Within PET-OMAD-S (machine-learned potential), Au2In3 (P63/mmc) is found to have a bulk modulus K of 72 GPa.
A neutral B-site vacancy (10-fold site) in orthorhombic Mn5B3 (No. 69) (32-atom cell) was studied in r²SCAN, where its mean outward NN displacement Δr around the defect equals 0.017 Å and its maximum host-atom displacement equals 0.073 Å.